In3AsS3 [Cm], (010) slab, 10.1 Å film by r2SCAN+rVV10 -> ionization potential 5.85 eV
Mg2Cd2Se3Te [R3m], (11-20) surface, 6.5 Å film by r2SCAN meta-GGA -> ionization potential 5.82 eV
CsKCd2P2 [P-3m1], (11-20) surface, 4.4 Å film by HSE06 hybrid DFT -> ionization potential 2.59 eV
Bi2O2Se [C2/c], (100) slab, 12.4 Å film by vdW-DF2 -> ionization potential 4.62 eV; vs observed: Bi2O2Se (I4/mmm): ionisation energy 5.1 eV (n-type, valence band level)
AgCrO3F [C2/m], sheet, 1 layer by HSEsol -> ionization potential 8.32 eV
potassium lithium chromium oxide (KLiCrO4) [I-4], (100) slab, 5.5 Å film by HSE12s -> ionization potential 7.03 eV
Cs2GeF2Cl4 [I4/mmm], (100) slab, 7.0 Å film by HSE06 hybrid DFT -> ionization potential 7.69 eV
lanthanum tungsten nitride (La2WN4) [Fddd], (001) slab, 6.6 Å film by r2SCAN+SOC -> ionization potential 5.06 eV
SrTeO4, (100) film, about 8 Å thick by vdW-DF3-opt2 -> ionization potential 6.74 eV
LiAlSe2 [I-42d], (110) surface, 6.2 Å film by DFT (PBEsol) -> ionization potential 5.96 eV
RhSbSe4 [C2/m], sheet, 1 layer by DFT-LDA -> ionization potential 5.74 eV
K5AuI4 [I4/mmm], (110) surface, 13.9 Å film by DFT (PBEsol) -> ionization potential 5.38 eV